First-principles data

With optB88-vdW, we obtain for TaNb3Mo (P-1) a density of states within about 0.4 eV of the Fermi level of 1.112 states/eV per atom.
With r2SCAN, we obtain for a neutral Ru vacancy (next to 6 Sn and 3 U) in URuSn (P31m) (27-atom cell) a density of states within about 0.4 eV of the Fermi level of 0.969 states/eV per atom, a spin polarisation near the Fermi level of 38.03 %, a net spin moment of the cell of 17.05 μB and a largest spin moment on one atom of 2.045 μB.
Calculations on Zr4BN2 (P21/m) with MGGAC yield a density of states within about 0.4 eV of the Fermi level of 0.379 states/eV per atom.
Calculations on Si at the Bi position in InBi (P4/nmm) (doped with 25% silicon) with PBEsol yield a density of states within about 0.4 eV of the Fermi level of 0.472 states/eV per atom.
Calculations on Cd substituting for Mg (7-fold site) in Ba2Mg6Sn3 (P31m) (1 in 18) with PBEsol yield a density of states within about 0.4 eV of the Fermi level of 0.374 states/eV per atom.
Calculations on Sc15MoN16 (Im-3m) with BEEF-vdW yield a density of states within about 0.4 eV of the Fermi level of 0.203 states/eV per atom.
Calculations on a neutral Al-on-Cu antisite (next to 4 Al, 6 Cu and 2 Ti) in TiCu2Al (P2/m) (periodic cell with 36 atoms) with PBEsol yield a density of states within about 0.4 eV of the Fermi level of 0.799 states/eV per atom.
Calculations on Zn at the Ag position (site 1 of 7) in Au3Ag7In2 (P3m1) (sublattice concentration 1/28) with r2SCAN yield a density of states within about 0.4 eV of the Fermi level of 0.306 states/eV per atom.
With r2SCAN, we obtain for Ca at the Sr position (site 1 of 2) in Sr8Sb5Te (I-4) (sublattice concentration 1/16) a density of states within about 0.4 eV of the Fermi level of 0.558 states/eV per atom.
With r2SCAN, we obtain for Zn at the Al position (site 4 of 5) in Ca2AgAl7 (C222) (sublattice concentration 1/21) a density of states within about 0.4 eV of the Fermi level of 0.255 states/eV per atom.
Calculations on Br substituting for S (site 2 of 3) in PdNb2S6 (C2/m) (1 in 18) with r²SCAN+D3(BJ)-ATM yield a density of states within about 0.4 eV of the Fermi level of 0.169 states/eV per atom.
With HSE06, we obtain for Fe3Pt4PdNi4 (Pm) a density of states within about 0.4 eV of the Fermi level of 0.283 states/eV per atom, a spin polarisation near the Fermi level of -29.00 % and a largest spin moment on one atom of 3.674 μB.
Calculations on Cu (Fm-3m) with WC yield a density of states within about 0.4 eV of the Fermi level of 0.269 states/eV per atom.
Calculations on ZrAuNi4 (F-43m) with HLE17 (remark: doubtful: the average over energy may be far from the value at the Fermi level itself, and can even change the other way) yield a density of states within about 0.4 eV of the Fermi level of 0.666 states/eV per atom.
Calculations on Ta5TiFe2 (P-4m2) with PBEsol yield a density of states within about 0.4 eV of the Fermi level of 0.877 states/eV per atom.
With r2SCAN, we obtain for O at the N position (site 1 of 3) in HfTi5N5 (P-1) (sublattice concentration 1/15) a density of states within about 0.4 eV of the Fermi level of 0.467 states/eV per atom.
Calculations on Zn at the Al position in Pt2CuAl (P4/mmm) (sublattice concentration 1/8) with PBEsol yield a density of states within about 0.4 eV of the Fermi level of 0.237 states/eV per atom.
Calculations on P at the Se position in Y4TeSe2 (R-3m) (doped with 25% phosphorus) with r2SCAN yield a density of states within about 0.4 eV of the Fermi level of 0.588 states/eV per atom.
Calculations on Ba2AgZn4Al3 (P-4m2) with r2SCAN yield a density of states within about 0.4 eV of the Fermi level of 0.474 states/eV per atom.
Calculations on a neutral Ge vacancy (3-fold site) in Ge2SbSe3 (P-1) (periodic cell with 36 atoms) with r²SCAN+rVV10 yield a density of states within about 0.4 eV of the Fermi level of 0.260 states/eV per atom.
With r²SCAN+SOC, we obtain for Cd at the Mg position in MgRh4Zn2In (P4/mmm) (sublattice concentration 1/4) a density of states within about 0.4 eV of the Fermi level of 0.496 states/eV per atom.
Calculations on hexagonal Ni3In with optB88-vdW yield a density of states within about 0.4 eV of the Fermi level of 1.145 states/eV per atom, a spin polarisation near the Fermi level of -19.37 % and a largest spin moment on one atom of 0.171 μB.
Calculations on a neutral Se-on-Te antisite in ZrPtSe2Te2 (P-3m1) (periodic cell with 24 atoms) with HISS yield a density of states within about 0.4 eV of the Fermi level of 0.147 states/eV per atom.
Calculations on Fe3Pd5 (Cmmm) with r2SCAN yield a density of states within about 0.4 eV of the Fermi level of 0.692 states/eV per atom, a spin polarisation near the Fermi level of -62.39 % and a largest spin moment on one atom of 3.450 μB.
With HSE03, we obtain for Pt6AgSn (P4/mmm) a density of states within about 0.4 eV of the Fermi level of 0.721 states/eV per atom.
With r²SCAN+SOC, we obtain for neutral interstitial C in MgZr3Pd12 (P4/mmm) (periodic cell with 32 atoms) a density of states within about 0.4 eV of the Fermi level of 0.318 states/eV per atom.
Calculations on Si substituting for Al in HfCu2Al (P63/mmc) (1 in 8) with LDA yield a density of states within about 0.4 eV of the Fermi level of 0.359 states/eV per atom.
With PBEsol, we obtain for MgLa2Rh4Si3 (P-4m2) a density of states within about 0.4 eV of the Fermi level of 0.591 states/eV per atom.
Calculations on Na at the Ta position in D022 TaAl3 (I4/mmm) (sublattice concentration 1/9) with HSE06 yield a density of states within about 0.4 eV of the Fermi level of 0.152 states/eV per atom.
Calculations on Nb at the Ta position in ZrTaSe2Te2 (P-3m1) (doped with 14.3% niobium) with rVV10 (remark: doubtful: the cells may differ in a second way, such as a distortion that only some of them made, so their differences needn't come from the stated change) yield a density of states within about 0.4 eV of the Fermi level of 0.443 states/eV per atom.
With r2SCAN, we obtain for CaPt2AuO6 (C2/m) a density of states within about 0.4 eV of the Fermi level of 0.255 states/eV per atom.
With r2SCAN, we obtain for Sb at the Te position (site 4 of 5) in Hf2Pt2Se3Te5 (Cm) (doped with 10% antimony) a density of states within about 0.4 eV of the Fermi level of 0.197 states/eV per atom.